Task: estimate the r2SCAN meta-GGA result for Ga6Y2La (space group R-3m, no. 166).
Answer: transverse speed of sound in a polycrystal 3.097 km/s and elastic Debye temperature 363.9 K

Task: estimate the MACE-MPA-0 (machine-learned potential) result for Pb6S2Te3Se (space group Cm, no. 8).
Answer: transverse speed of sound in a polycrystal 1.590 km/s and elastic Debye temperature 166.2 K

Q: What does DFT (PBEsol) give for TiPd4Ni3Ge4 (space group P-42m)?
A: The transverse speed of sound in a polycrystal is 1.203 km/s and the elastic Debye temperature is 169.6 K.

Q: What does r2SCAN meta-GGA give for VTaGe (space group P-62m, no. 189)?
A: The transverse speed of sound in a polycrystal is 3.121 km/s and the elastic Debye temperature is 415.9 K.